Calculations on Lu4Ca3O9 [R3] with r2SCAN yield a mean Bader atomic volume of calcium of 12.8 Å3, a mean Bader atomic volume of lutetium of 12.0 Å3 and a mean Bader atomic volume of oxygen of 15.9 Å3.
With r2SCAN+rVV10, we obtain for TlNaIBr [R3m] an E_above_hull of 68 meV atom⁻¹, a cohesive energy Ec of 2.80 eV/atom, a mass per unit volume of 5.36 g/cc and a formation energy per atom including spin-orbit coupling of -1.148 eV/atom.
Calculations on Bi4Ti5 [I4/m] with r2SCAN yield a Drude plasma frequency of 1.99 eV, an rms Fermi velocity ⟨v_F²⟩^(1/2) of 2.62 ×10⁵ m/s, a bulk resistivity × electron mean free path of 38.6 ×10⁻¹⁶ Ω m², a ħω_p,min of 1.26 eV, a highest plasma frequency ωp in any direction of 2.95 eV and a ρλ product along the best axis of 20.4 ×10⁻¹⁶ Ω m².
Calculations on C10H12F8 [P21/c] with r2SCAN+rVV10 yield an effective mass of electrons of 1.90 m_0.
With r2SCAN+U+rVV10, we obtain for MnVI4 [P2/m] an EFG tensor eigenvalue Vzz for Mn of -0.135 ×10²¹ V/m², an EFG asymmetry parameter η at the Mn site of 0.94, an abs(CQ) for Mn of 1.07 MHz, a highest pure quadrupole resonance frequency of manganese of 0.287 MHz, an EFG tensor eigenvalue Vzz for V of 0.197 ×10²¹ V/m² and an EFG asymmetry parameter η at the V site of 0.98.
Calculations on GaCo4Ti [F-43m] with r2SCAN yield a formation energy per atom of -0.16 eV/atom.
With r2SCAN, we obtain for ScMg4Cu5 [P4/mmm] an EFG tensor eigenvalue Vzz for Sc of -0.71 ×10²¹ V/m², an EFG asymmetry parameter η at the Sc site of 0.00, an abs(CQ) for Sc of 3.80 MHz and a highest pure quadrupole resonance frequency of scandium of 0.814 MHz.
With r2SCAN, we obtain for In3GeO6 [Cmc21] an interband contribution to ε2 at 3 eV of 0.16 and an interband contribution to ε2 at 5 eV of 1.2.